{"compound": "Li3Cu", "space_group": "Pmm2", "method": "r2SCAN", "remark": "doubtful: two programs disagree under PBEsol", "mean distance to the nearest neighbour [Å]": 2.647, "mean distance from the Li site to its 12 nearest neighbours [Å]": 2.778}
{"compound": "Rb2MgCl2Br2", "space_group": "I4/mmm", "method": "PBEsol", "remark": "without LO-TO splitting", "highest zone-center phonon frequency [cm⁻¹]": 266}
{"compound": "ScSb2Se2S2Br", "space_group": "C2/m", "method": "TASK", "computed band gap [eV]": 2.05}
{"compound": "MgHfN2", "space_group": "Pnma", "method": "PET-MAD-S 1.6 (machine-learned potential)", "energy relative to the R-3m structure [meV/atom]": 59.37}
{"compound": "ordered Cs0.5Rb0.5Te", "space_group": "Pmc2_1", "method": "DD-r2SCANH", "computed band gap [eV]": 2.31}
{"compound": "LaLuNb2O8", "space_group": "Cm", "system": "-2% biaxial strain in the (001) plane", "method": "r2SCAN", "energy relative to the unstrained cell [meV/atom]": 8.100, "mean in-plane stress, positive in tension [GPa]": -4.796}
{"compound": "LuNi4Al", "space_group": "F-43m", "method": "HSE06", "density of states within about 0.2 eV of the Fermi level [states/eV per atom]": 0.531}
{"compound": "Hg3STe2", "space_group": "Imm2", "method": "r2SCAN+rVV10", "formation energy [eV per atom]": -0.17}
{"compound": "TaWNb2C4", "space_group": "P3m1", "method": "BLYP", "density of states within about 0.2 eV of the Fermi level [states/eV per atom]": 0.647}
{"compound": "InGaS2Se", "space_group": "Cmc21", "system": "-1.5% uniaxial strain along [010]", "method": "GW (G0W0 from r2SCAN)", "computed smallest direct gap [eV]": 2.648}
{"compound": "BiNbO4", "space_group": "C2/c", "system": "+1% biaxial strain in the (001) plane", "method": "LDA", "computed band gap [eV]": 2.62, "observed": "unstrained BiNbO4 (phase not stated): band gap 3.5 eV"}
{"compound": "SrMg2Hf2O7", "space_group": "I4/mmm", "method": "r2SCAN", "static dielectric constant": 80.0}
{"compound": "VMn3In2C2", "space_group": "P3m1", "method": "r2SCAN", "volume [Å³ per atom]": 13.1}
{"compound": "LuInSe2", "space_group": "R-3m", "method": "PBEsol", "formation energy [eV per atom]": -1.22}
{"compound": "TiTa2Cr", "space_group": "P4/mmm", "method": "N12-SX", "density of states within about 0.2 eV of the Fermi level [states/eV per atom]": 0.914, "mean Fermi velocity [10⁵ m/s]": 4.939}
{"compound": "Sn2HfGeN4", "space_group": "Cm", "system": "+1% uniaxial strain along [010]", "method": "PBEsol", "computed band gap [eV]": 1.18}